{"formula": "ScCu2Zn", "sg": "Fm-3m", "xc": "r2SCAN meta-GGA", "unit-cell parameter a [Å]": 6.138, "density [g/cm3]": 6.820, "average nearest-neighbor distance ⟨dNN⟩ [Å]": 2.658}
{"formula": "C₂N₂O₆S₂", "sg": "C2/c", "case": "at a pressure of 1.5 GPa", "xc": "r2SCAN+D3(BJ)", "electron effective mass m* [m_0]": 3.44}